First-principles data

crystal	symmetry	case	theory	remark	result
Ni4CoAl5 intermetallic	P4/mmm	-	PBEsol	doubtful	N(E) within ~0.2 eV of EF 0.464 states/eV per atom
Cu3Ag	Pmm2	-	r2SCAN	-	N(E) within ~0.2 eV of EF 0.307 states/eV per atom
palladium silver telluride Pd5Ag2Te	I4mm	uniaxially strained by -1.2% along [001]	r2SCAN	-	N(E) within ~0.2 eV of EF 0.393 states/eV per atom; elastic strain energy 0.524 meV per atom; σ (uniaxial, tension positive) -0.915 GPa
manganese titanium vanadium sulfide MnTiVS4	Cm	-	r2SCAN	-	N(E) within ~0.2 eV of EF 0.350 states/eV per atom; degree of spin polarisation around EF 28.75 %; maximum atom-resolved spin moment 1.844 μB
Mg3Pt2In2	R-3m	-	optB88-vdW	-	N(E) within ~0.2 eV of EF 0.293 states/eV per atom
Ni2AgCu5 intermetallic	C2/m	uniaxially strained by +1% along [001]	PBEsol	-	N(E) within ~0.2 eV of EF 0.557 states/eV per atom; maximum atom-resolved spin moment 0.053 μB; elastic strain energy 0.595 meV per atom; σ (uniaxial, tension positive) 1.677 GPa
barium copper oxide Ba2CuO3	Immm	(001) in-plane biaxial strain of +3.6%, no out-of-plane cell relaxation	PBEsol	-	N(E) within ~0.2 eV of EF 0.122 states/eV per atom; elastic strain energy 23.26 meV per atom; direction-averaged in-plane stress σip (positive for tension) 5.955 GPa
CoCuSn2 intermetallic	P-3m1	-	PBEsol	-	N(E) within ~0.2 eV of EF 0.623 states/eV per atom; average vF 5.716 10⁵ m/s
nickel thallium phosphide Ni5TlP	P4/mmm	-	HSE06	-	N(E) within ~0.2 eV of EF 0.134 states/eV per atom
PtPdGeSi	Pm	under uniaxial strain of +2% in the [001] direction, other dimensions fixed	AM05	-	N(E) within ~0.2 eV of EF 0.278 states/eV per atom
MoZrW2C4	P2/m	-	r2SCAN	-	N(E) within ~0.2 eV of EF 0.445 states/eV per atom; Hill-averaged shear modulus GH 195.3 GPa; VRH Young's modulus 489.4 GPa; VRH Poisson's ratio 0.253; longitudinal wave speed cL in a polycrystal 7.179 km s⁻¹; polycrystalline shear wave velocity 4.127 km s⁻¹
lutetium bismuth selenide Lu5BiSe4	Immm	-	HLE17	-	N(E) within ~0.2 eV of EF 0.432 states/eV per atom
Ta4Cu5 intermetallic	I4/mmm	-	MS-PBEl	-	N(E) within ~0.2 eV of EF 0.639 states/eV per atom
CsCl-type cobalt monosilicide	Pm-3m	under uniaxial strain of +1.6% in the [001] direction, other dimensions fixed	WC	-	N(E) within ~0.2 eV of EF 0.865 states/eV per atom; average vF 2.565 10⁵ m/s; degree of spin polarisation around EF -55.53 %; maximum atom-resolved spin moment 0.518 μB
CaCuOS	P63mc	-	r2SCAN	-	N(E) within ~0.2 eV of EF 0.740 states/eV per atom
palladium silicide Pd3Si4	C2/m	(001)-plane biaxial strain: +1%	r2SCAN	-	N(E) within ~0.2 eV of EF 0.324 states/eV per atom; direction-averaged in-plane stress σip (positive for tension) 1.577 GPa
Sc2CuC2	C2/m	-3% uniaxial strain along [001]	PBEsol	-	N(E) within ~0.2 eV of EF 0.416 states/eV per atom; elastic strain energy 3.033 meV per atom; σ (uniaxial, tension positive) -2.407 GPa
In5N3P2	R3m	-	PBEsol	-	N(E) within ~0.2 eV of EF 0.074 states/eV per atom
Hf3Pt intermetallic	Cmcm	cell parameters taken from Hf3Co	r2SCAN+rVV10	-	N(E) within ~0.2 eV of EF 0.993 states/eV per atom
CaTl2Bi2 intermetallic	I4/mmm	-	HISS	-	N(E) within ~0.2 eV of EF 0.410 states/eV per atom; energy difference ΔE with respect to the P63/mmc phase 15.15 meV per atom
iridium diboride	Pmmn	under 10 GPa pressure	r2SCAN	-	N(E) within ~0.2 eV of EF 0.254 states/eV per atom
Ta6PdPt intermetallic	Pm-3	uniaxially strained by -0.8% along [111]	PBEsol	-	N(E) within ~0.2 eV of EF 1.043 states/eV per atom; elastic strain energy 0.714 meV per atom; σ (uniaxial, tension positive) -1.657 GPa
Hf3S3Se2Te	P3m1	-	LDA	-	N(E) within ~0.2 eV of EF 0.188 states/eV per atom
TaPt2Pd intermetallic	Pmmn	-	MN12-L	-	N(E) within ~0.2 eV of EF 0.404 states/eV per atom